DFT results

Task: estimate the r2SCAN meta-GGA result for TiZrN2 [P4/mmm] (at 8 GPa).
Answer: density of states within about 0.2 eV of the Fermi level 0.397 states/eV per atom and mean Fermi velocity 7.638 10⁵ m/s

Task: estimate the TPSS result for monoclinic TaWSi4 [C2/m, monoclinic] (+3% uniaxial strain along [100]).
Answer: density of states within about 0.2 eV of the Fermi level 0.252 states/eV per atom

Task: estimate the SCAN result for trigonal Ru3SiGe4 [P3m1, trigonal] (-2.25% biaxial strain in the (0001) plane).
Answer: density of states within about 0.2 eV of the Fermi level 0.673 states/eV per atom

Q: What does r2SCAN+D3(BJ) give for tetragonal SrLaCuO4 [I4mm, tetragonal] (+3% biaxial strain in the (001) plane)?
A: The density of states within about 0.2 eV of the Fermi level is 0.220 states/eV per atom.

Task: estimate the DFT (PBEsol) result for orthorhombic FeCo2Sn3 [Cmmm, orthorhombic] (+1% uniaxial strain along [100], other dimensions held).
Answer: density of states within about 0.2 eV of the Fermi level 1.062 states/eV per atom, spin polarisation near the Fermi level -56.88 %, largest spin moment on one atom 1.477 μB, energy relative to the unstrained cell 1.180 meV/atom and uniaxial stress, positive in tension 2.301 GPa

Q: What does r2SCAN meta-GGA give for rocksalt HfB?
A: The density of states within about 0.2 eV of the Fermi level is 0.523 states/eV per atom, the mean Fermi velocity is 7.232 10⁵ m/s, the shear modulus (Hill average) is 93.36 GPa, the Young's modulus (Hill average) is 238.6 GPa, the elastic constant C11 is 408.8 GPa and the elastic constant C12 is 64.28 GPa.

Q: What does r2SCAN meta-GGA give for monoclinic Al4AsN3 [Cm, monoclinic]?
A: The density of states within about 0.2 eV of the Fermi level is 0.026 states/eV per atom.

Q: What does DFT (PBEsol) give for CuCo2Ni [P3m1] (remark: doubtful)?
A: The density of states within about 0.2 eV of the Fermi level is 0.766 states/eV per atom.

Q: What does r2SCAN meta-GGA give for monoclinic SnSi3 [P21/m, monoclinic]?
A: The density of states within about 0.2 eV of the Fermi level is 0.137 states/eV per atom.

Q: What does DFT (PBE) give for rhombohedral Zr2Ta3N5 [R-3m, rhombohedral] (at 20 GPa)?
A: The density of states within about 0.2 eV of the Fermi level is 0.372 states/eV per atom.

Task: estimate the r2SCAN meta-GGA result for PtAu [R-3m].
Answer: density of states within about 0.2 eV of the Fermi level 0.529 states/eV per atom and mean Fermi velocity 6.983 10⁵ m/s

Q: What does DFT (PBEsol) give for hexagonal LuCuSn [P63mc, hexagonal] (+0.8% biaxial strain in the (10-10) plane)?
A: The density of states within about 0.2 eV of the Fermi level is 0.155 states/eV per atom, the energy relative to the unstrained cell is 1.133 meV/atom and the mean in-plane stress, positive in tension is 1.315 GPa.